{"formula": "Mg2In2SeS4", "sg": "No. 164", "xc": "r2SCAN+rVV10", "magnetic moment [Bohr magnetons per atom]": 0.00}
{"formula": "La4Ir11", "sg": "No. 164", "xc": "revTPSS", "calculated band gap [eV]": 0.00}
{"formula": "In2SeS2(101) surface", "sg": "No. 109", "xc": "r²SCAN", "remark": "may be polar", "specific surface energy [J/m2]": 0.52}
{"formula": "LaPr2BiO4I4", "sg": "No. 99", "xc": "r²SCAN", "theoretical density [g cm⁻³]": 6.19, "energy above the convex hull of competing phases [meV/atom]": 1}
{"formula": "K16Sr2Mg9NF35", "sg": "Imm2", "xc": "r2SCAN+rVV10", "theoretical density [g cm⁻³]": 3.08, "energy above the convex hull of competing phases [meV/atom]": 41, "cohesive energy [eV per atom]": 4.49}
{"formula": "Ni5O6", "sg": "C2/m", "xc": "HSE", "magnetic moment [Bohr magnetons per atom]": 0.00}
{"formula": "Zn4PtO5", "sg": "No. 131", "xc": "HSE", "calculated direct band gap [eV]": 1.52, "calculated electronic band gap Eg with SOC included [eV]": 0.36}
{"formula": "BaRh2P4", "sg": "I4/mmm", "xc": "r²SCAN", "bulk modulus [GPa]": 119}
{"formula": "CuVS3", "sg": "C2221", "xc": "r²SCAN", "enthalpy of formation [eV per atom]": -0.67}
{"formula": "GeAs(101) surface", "sg": "No. 12", "xc": "r²SCAN", "remark": "may be polar", "specific surface energy [J/m2]": 0.13}
{"formula": "Li11Mg2Ga5Al6O24", "sg": "No. 12", "xc": "r²SCAN", "volume per atom [Å³/atom]": 8.4}
{"formula": "YWO4", "sg": "P-1", "xc": "HSE", "calculated direct band gap [eV]": 2.23}
{"formula": "Cs3RbPtTe", "sg": "Pmc21", "xc": "DD-r2SCANH with spin-orbit coupling", "calculated band gap [eV]": 2.85}
{"formula": "Co3Be2Si(10-11) surface", "sg": "No. 164", "case": "treated as non-magnetic", "xc": "r²SCAN", "specific surface energy [J/m2]": 3.31}
{"formula": "Sc3Hf5N8", "sg": "No. 166", "xc": "r²SCAN", "G-modulus [GPa]": 187, "E-modulus [GPa]": 451}
{"formula": "CsLiO", "sg": "P4/nmm", "xc": "rev-vdW-DF2", "volume per atom [Å³/atom]": 17.9}
{"formula": "IrTa7Nb7ReO40", "sg": "No. 8", "xc": "r2SCANh", "enthalpy of formation [eV per atom]": -2.70}
{"formula": "YbPtCu4", "sg": "F-43m", "case": "(111) surface", "xc": "r²SCAN", "specific surface energy [J/m2]": 1.43}
{"formula": "Ba3Sn2O7", "sg": "No. 139", "xc": "r²SCAN", "magnetic moment [Bohr magnetons per atom]": 0.00}
{"formula": "Mg3Zn5Hf4O16", "sg": "P2", "case": "(010) surface", "xc": "r²SCAN", "specific surface energy [J/m2]": 1.49}
{"formula": "InGa2AlO6", "sg": "No. 33", "xc": "r2SCAN+rVV10", "theoretical density [g cm⁻³]": 5.93, "energy above the convex hull of competing phases [meV/atom]": 41}
{"formula": "NbNiSe2", "sg": "No. 53", "xc": "r2SCAN+rVV10", "volume per atom [Å³/atom]": 19.4}
{"formula": "Ba4Ga2HfTeO12", "sg": "No. 12", "xc": "r²SCAN", "enthalpy of formation [eV per atom]": -2.68}
{"formula": "Li3Ta8Ir8Al3Sn5(20-1) surface", "sg": "No. 8", "xc": "r²SCAN", "remark": "may be polar", "specific surface energy [J/m2]": 2.27}